Computed values

- In7P2As2Sb3 in R3m, -2.4% [0001] uniaxial strain: PET-OMat-S (machine-learned potential) strain energy E_s 4.378 meV atom⁻¹, axial stress under uniaxial loading (tensile positive) -1.825 GPa